Simulation summary

amorphous indium gallium zinc oxide with an atomic ratio of In:Ga:Zn = 5:1:3, Zn atom (bonded to 3 O and 1 H; to 4 O without the defect; 1.97 Å from the defect) at an O vacancy holding two H (charge +2; as one H on metal and a hydroxyl; the missing O was bonded to 2 In and 2 Zn; nearest metals In at 1.9 Å, Zn at 2.1 Å, Zn at 2.2 Å, In at 2.6 Å and Zn at 3.7 Å) by LAK on r2SCAN geometries (remark: such values missed their lab check; a learned potential made the glass) => ⁶⁷Zn quadrupolar coupling constant C_Q 30.7 MHz